Simulation summary

formula & symmetry & system & theory & remark & excess volume of the cell with one added Ga atom over the pristine cell [Å3] \\
\hline
orthorhombic Co$_3$Pt$_5$ & Cmmm & Ga$_{i}$ & r2SCAN meta-GGA & with one Co atom pushed out of its site & 15.0 \\
MnP-type NiSi & Pnma & interstitial Ga & r2SCAN meta-GGA & with one Ni atom pushed out of its site & 20.4 \\